Simulation summary

- Si(111), with one Cl on each top Si atom, one impact of a neutral 25 eV Ar atom, incident along the normal, on a line that passes 1.72 Å from Cl 2.1 Å above the top and 1.72 Å from Si at the top, slab at 0 K, depths below the host's highest atom, negative above it: r2SCAN molecular dynamics (remark: one trajectory, not a mean) instantaneous penetration depth of the projectile at 1.2 fs -5.33 Å, instantaneous penetration depth of the projectile at 7.1 fs -4.68 Å, instantaneous penetration depth of the projectile at 13 fs -4.03 Å, instantaneous penetration depth of the projectile at 19.1 fs -3.39 Å, instantaneous penetration depth of the projectile at 25.7 fs -2.75 Å, instantaneous penetration depth of the projectile at 32.9 fs -2.12 Å